Calculated properties

Cs2TeO3 [P3, #143], Te-site Bi, 1 in 6 by r2SCAN -> substitution energy E_sub 2.4 eV
Cs3RbSc4S8 [R3m, #160] by MACE-MPA-0 (machine-learned potential) -> bulk elastic modulus 46 GPa
LaPtAs [P63/mmc, #194], neutral vacancy on the As sublattice, 36-atom cell by HSE06 -> near-Fermi-level density of states (DOS, window half-width ≈ 0.4 eV) 0.240 states/eV per atom
Li2SiO3 [Cmc21, #36], Si-site Ge, 1 in 6 by PET-OMat-S+D3(BJ) (machine-learned potential) -> substitution energy E_sub 3.5 eV
Rb2TiCl4Br2 (100) [I4/mmm, #139], 3.6 Å film by PBEsol -> calculated Eg^dir 2.032 eV
Ca2Zn7Ga [P-4m2, #115] by PBEsol -> E_form -0.2 eV atom⁻¹
Al2B4N5As [R3, #146], Al-site Cd (site 2 of 2), 1 in 8 by SevenNet-l3i5 (machine-learned potential) -> substitution energy E_sub 4.0 eV
Al2Ga3P2As3 [Cm, #8] by r2SCAN+D3(BJ) (remark: doubtful: it includes the strain energy of another functional's geometry) -> E_form -0.5 eV atom⁻¹
Ruddlesden-Popper Sr3Mn2O7, neutral vacancy on the O sublattice (site 2 of 3), 48-atom cell by r2SCAN+rVV10 (remark: not the ground state) -> net spin magnetic moment per cell 26 μ_B, maximum spin magnetic moment on a single atom 3.108 μ_B
Ca2Pt6Si3 [P31m, #157], Si-site In, 1 in 9 by PBEsol -> substitution energy E_sub 1.5 eV
RhAl3 (0001) [P63/mmc, #194], 3.9 Å film by BLYP -> near-Fermi-level density of states (DOS, window half-width ≈ 0.2 eV) 1.572 states/eV per atom
Ir5InGa4 [P4/mmm, #123] by vdW-DF2 -> near-Fermi-level density of states (DOS, window half-width ≈ 0.2 eV) 0.284 states/eV per atom
Cr4AlTe8 [F-43m], neutral Cr vacancy, 26-atom cell by PBEsol -> near-Fermi-level density of states (DOS, window half-width ≈ 0.4 eV) 0.419 states/eV per atom, degree of spin polarisation around EF 37.83 %, net spin magnetic moment per cell 16.88 μ_B, maximum spin magnetic moment on a single atom 2.869 μ_B
MgLa2Ir4Si3 [C222, #21], Ir-site Ru (site 2 of 3), 1 in 12 by PBEsol -> substitution energy E_sub 0.4 eV
MoReS4 [Pm, #6], two-dimensional crystal, 1 layer by optPBE-vdW -> electron affinity χ 4.5 eV
Sc2S3 (010) [Fddd, #70], 7.7 Å film by HSE06 -> mean NN distance 2.496 Å, separation of the film's two opposite outermost atomic planes 5.971 Å, shortest interatomic distance 2.462 Å